r²SCAN predicts that ordered Ga0.5Sc0.5BN2 [I-4m2, #119] has a V/N of 10.4 A^3/atom. GGA-PBEsol gives SmCo3B2 [P6/mmm, #191] (uniaxial [0001] strain of -3.6%) a DOS near E_F (about ±0.2 eV) of 1.844 states/eV per atom, a spin polarization near E_F of 67.46 %, a largest on-site spin moment of 5.297 μB, an energy difference ΔE with respect to the unstrained lattice of 4.086 meV per atom and a stress along the uniaxial loading direction (positive for tension) of -1.921 GPa. r²SCAN gives YCu2GeP [I4mm] (on the lattice of YRu2GeP) (remark: doubtful) a DOS near E_F (about ±0.2 eV) of 0.359 states/eV per atom. r²SCAN predicts that MoNi5Al4 [P4/mmm, #123] (+1.5% (001) biaxial strain) has a V/N of 12.0 A^3/atom. AM05+SOC gives InSnSb [F-43m, #216] a DOS near E_F (about ±0.2 eV) of 0.679 states/eV per atom and an average band velocity magnitude at E_F of 8.281 10⁵ m/s. HISS predicts that C6H4ClP3 [P-1, #2] has a calculated E_g of 1.16 eV. MACE-MPA-0 (machine-learned potential) predicts that Sr2BiI [R-3m, #166] has an elastic stiffness coefficient c44 of 12.25 GPa, a Poisson's ratio (Voigt–Reuss–Hill average) of 0.218, a polycrystalline longitudinal elastic wave velocity v_l of 2.602 km/s, a transverse acoustic velocity v_T in polycrystalline form of 1.563 km/s and a Debye temperature Θ_D from the average sound velocity of 148.7 K. r²SCAN predicts that NaBeAs [P63/mmc, #194] (+2% biaxial strain parallel to (10-10), zero out-of-plane strain) has an energy difference ΔE with respect to the unstrained lattice of 5.383 meV per atom and an average in-plane stress (tensile positive) of 2.210 GPa. HSE12s+SOC predicts that C11H12FIN4O3 [P1, #1] has a CBM effective mass of 1.67 m₀. GGA-PBEsol predicts that ordered Hf0.25Zr0.75CoPtIn [P-43m, #215] (tetrahedral magnetic structure) has a DOS near E_F (about ±0.4 eV) of 0.691 states/eV per atom and a largest on-site spin moment of 1.276 μB. r²SCAN gives Cu4Ag [I4/m, #87] a V/N of 12.7 A^3/atom. LDA+U gives cubic PbTiO3 [Pm-3m, #221] (remark: doubtful) a CBM effective mass of 0.71 m₀. GGA-PBEsol predicts that CdBe3S3Se [Amm2] has a harmonic average of the effective mass of holes over crystal directions of 0.438 m₀. r²SCAN gives ordered Sn0.5Si0.25Ge0.25O2 [Pmma, #51] a V/N of 10.3 A^3/atom. r²SCAN predicts that CuHfO3 [R-3, #148] has an E_f of -2.44 eV per atom. HSE gives YTeS [Cm, #8] a calculated E_g of 1.87 eV. BEEF-vdW predicts that Ni4AuAgIn6 [P2/m, #10] has an E_f of -0.07 eV per atom. PET-OMat-S (machine-learned potential) predicts that ordered Hg0.6Zn0.4S [I-4m2, #119] (uniaxial [001] strain of -0.5%) has an energy difference ΔE with respect to the unstrained lattice of 0.065 meV per atom and a stress along the uniaxial loading direction (positive for tension) of -0.172 GPa. GGA-PBEsol gives Gd2C [R-3m, #166] (uniaxial [0001] strain of -2%) a V/N of 22.3 A^3/atom. r²SCAN predicts that BaFeS2O8 [P-3m1, #164] has a calculated E_g of 0.83 eV. BEEF-vdW gives Sr2CaLaNi8 [R3m, #160] (at p = 4 GPa) a calculated E_g of 0.00 eV. HSE predicts that W4Mo3 [R-3m, #166] (+1.2% (0001) biaxial strain) has a V/N of 15.9 A^3/atom. rVV10 gives C10H10Br2N2Pd [C2/m, #12] (-2% (100) biaxial strain) (remark: doubtful) a CBM effective mass of 1.59 m₀. HSE gives SrRh2SiGe [I4mm, #107] an E_f of -1.00 eV per atom.